Simulation summary

[HSE06-D3(BJ)//r2SCAN+rVV10] fluorinated Y2O3(111) surface of the bixbyite phase at a F coverage of 3.1 nm⁻², reaction Y* + 3 F* + 3 HCl(g) → Y vacancy + YCl3(g) + 3 HF(g) at a top Y atom (originally bonded to 3 O and 3 F), surface area of 1.94 nm² per cell (remark: r2SCAN+rVV10 missed its lab check on which materials etch): overall energy of reaction per atom etched = 8.49 eV
[rev-vdW-DF2//r2SCAN+rVV10] β-ZrF4(100), reaction Zr* + 4 F* + NH3(g) → Zr vacancy + ZrF4(NH3)(g) at a top Zr atom (originally bonded to 6 F), 1.54 nm² cell (remark: not checked against measurements): overall energy of reaction per atom etched = 1.63 eV
[RPBE//r2SCAN+rVV10] amorphous Al2O3 surface with an F coverage of 7.2 nm⁻², reaction Al* + 3 F* + 3 HNMe2(g) → Al vacancy + Al(NMe2)3(g) + 3 HF(g) at a top Al atom (originally bonded to 2 O and 2 F), surface area of 1.11 nm² per cell (remark: r2SCAN+rVV10 missed its lab check on which materials etch; one patch of a glass that a learned potential made; the surface is metastable, as it has a lower form): overall energy of reaction per atom etched = 5.14 eV
[RPBE//r2SCAN+rVV10] MgCl2 in its bulk form [R-3m], etch reaction MgCl2(s) + NH3(g) → MgCl2(NH3)(g) (remark: only r2SCAN+rVV10 has a lab check's verdict): overall energy of reaction per atom etched = 0.48 eV